{"compound": "ScGaLa₂O₆", "space_group": "P4/mmm, tetragonal", "system": "at 5 GPa", "method": "r2SCAN", "calculated minimum direct band gap [eV]": 3.386}